| formula | system | theory | nearest-neighbour C_ads–Ru_surf distance [angstrom] | longest ruthenium-carbon bond length in the adsorbate [angstrom] | maximum C-C bond length within the adsorbate [angstrom] |
|---|---|---|---|---|---|
| Ru(C6H6)(chd) adsorbed on Ru(0001) | chd: 1,3-cyclohexadiene | rev-vdW-DF2 | 2.23 | 2.32 | 1.54 |